Q: What does hybrid DFT (HSE06) give for monoclinic SrCa2V2O8 (C2/m, No. 12)?
A: The volume is 13.4 Å³ per atom.

Q: What does DFT (r2SCAN) give for the (001) surface of orthorhombic AuSnSb (Pbca, No. 61) (13.1 Å film)?
A: The density of states within about 0.2 eV of the Fermi level is 0.271 states/eV per atom.